DFT results

We ran SevenNet-l3i5 (machine-learned potential) on a neutral interstitial O atom in intermetallic Nb3Pd2 (I4/mmm) (supercell size: 25 atoms, chemical potential limit: Pd-rich) and found that its formation energy is -0.9 eV.
When a neutral native Sr interstitial in strontium yttrium selenide Sr4YSe5 (I4/m) (30-atom supercell) is calculated with DFT (r2SCAN), the density of states within about 0.4 eV of the Fermi level is 0.327 states/eV per atom.
When a neutral missing Ba atom in barium gallate (BaGa2O4) (Ama2) (42-atom supercell) is calculated with r2SCAN+rVV10, the net spin moment of the cell is 2 μB and the largest spin moment on one atom is 0.716 μB.
When the cesium copper selenide CsCuSe (Cmcm) is calculated with DFT (r2SCAN) (remark: doubtful), the hole mass (harmonic mean over directions) is 0.589 m_e.